Q: What does DFT-r2SCAN give for tetragonal Ir2SmSi2 in P4/nmm?
A: The formation energy is -1.1 eV/atom.

Q: What does DFT-r2SCAN give for La2PdPt in P21/m?
A: The formation energy is -1.1 eV/atom.

Task: estimate the r²SCAN+rVV10 result for K4PtP2S8 in P-1.
Answer: formation energy -1.0 eV/atom

Task: estimate the DFT-r2SCAN result for Mn4Al13Si4 in F-43m.
Answer: formation energy -0.1 eV/atom

Task: estimate the DFT-r2SCAN result for monoclinic Sr2CmNbO6 in P2_1/c.
Answer: formation energy -3.3 eV/atom

Q: What does r²SCAN+rVV10 give for C12H16INO2S in P21?
A: The formation energy is -0.2 eV/atom.

Q: What does r²SCAN+rVV10 give for La3SI7 in P3m1?
A: The formation energy is -1.8 eV/atom.

Task: estimate the DFT-r2SCAN result for cubic Ga7Hf in Fm-3m.
Answer: formation energy -0.1 eV/atom

Task: estimate the r²SCAN+rVV10 result for Y2GeSe in R-3m.
Answer: formation energy -1.6 eV/atom

Task: estimate the r²SCAN+U result for monoclinic Pu2Rb3Br8 in C2/m.
Answer: formation energy -1.9 eV/atom

Q: What does DFT-r2SCAN give for cubic RuCoSc2 in Fm-3m?
A: The formation energy is -0.4 eV/atom.

Task: estimate the DFT-r2SCAN result for tetragonal Al2Ga2Ba in P4/nmm.
Answer: formation energy -0.4 eV/atom